## bixbyite In2O3, sulfur-for-oxygen substitution (S_O), defect charge 0, C1 point symmetry
PBEsol at r²SCAN's lattice results
average distance between the defect S atom and 3 neighboring In atoms: 2.400 Å